Calculated properties

Q: What does optB88-vdW//rev-vdW-DF2 give for the reaction TiO(CH3CH(CH3)O)2* → Ti(CH3CH(CH3)O)2* + O* on N/Ti-terminated TiN(100) (remark: this method puts whole depositions too far uphill)?
A: The ΔE of reaction with adsorbates at infinite separation is 1.73 eV.

Q: What does r²SCAN with a full core hole give for an O atom (neighbours Zn at 1.87 Å (which has 4 O), Zn at 1.89 Å (4 O), Zn at 1.89 Å (4 O)) in amorphous InZnO_x (In/Zn = 1/5) (no defects, quench no. 1, restructured to lower energy, spectral broadening 1 eV, energy calibration based on the experimental peak position of ZnO) (remark: such values missed their lab check; a learned potential made the glass)?
A: The oxygen K-edge photoabsorption onset (defined by σ reaching 0.25 Mb) is 531.61 eV, the intensity-weighted mean energy of the O K-edge absorption (528–548 eV) is 538.84 eV, the oxygen K-edge absorption peak energy (1st of 4 peaks) is 535.1 eV, the photon energy of O K-edge absorption peak 2 of 4 is 538.0 eV, the O K-edge absorption peak energy (3rd of 4 peaks) is 542.2 eV and the energy of the 4th of 4 peaks in the oxygen K-edge X-ray absorption spectrum is 545.6 eV.